First-principles data

We ran r2SCAN meta-GGA on recoil-free γ-ray resonance absorption by iridium-193 in sodium iridium oxide Na₃IrO₄ in #65 and found that its QS(Ir) is -2.77 mm/s, its zz component of the Ir electric-field-gradient tensor in its principal axis system is -17.5 ×10²¹ V/m² and its asymmetry parameter of the electric field gradient at Ir is 0.40.
We ran r2SCAN meta-GGA on recoil-free γ-ray resonance absorption by iridium-193 in plutonium rhodium iridium germanide PuRhIrGe₂ in #119 and found that its QS(Ir) is -0.53 mm/s, its zz component of the Ir electric-field-gradient tensor in its principal axis system is -3.45 ×10²¹ V/m² and its asymmetry parameter of the electric field gradient at Ir is 0.06.
We ran r2SCAN meta-GGA on recoil-free γ-ray resonance absorption by gold-197 in vanadium gold gallium nitride V₄AuGaN₂ in #187 and found that its QS(Au) is -1.95 mm/s, its zz component of the Au electric-field-gradient tensor in its principal axis system is -18.4 ×10²¹ V/m² and its asymmetry parameter of the electric field gradient at Au is 0.00.
We ran r2SCAN meta-GGA on recoil-free γ-ray resonance absorption by iridium-193 in chromium titanium iridium oxide CrTiIrO₆ in #102 and found that its QS(Ir) is 3.16 mm/s, its zz component of the Ir electric-field-gradient tensor in its principal axis system is 20.5 ×10²¹ V/m² and its asymmetry parameter of the electric field gradient at Ir is 0.12.
We ran r2SCAN meta-GGA on recoil-free γ-ray resonance absorption by iridium-193 in Y-Ir-Zn compound Y₂IrZn₁₆ in #160 and found that its QS(Ir) is -0.33 mm/s, its zz component of the Ir electric-field-gradient tensor in its principal axis system is -2.15 ×10²¹ V/m² and its asymmetry parameter of the electric field gradient at Ir is 0.00.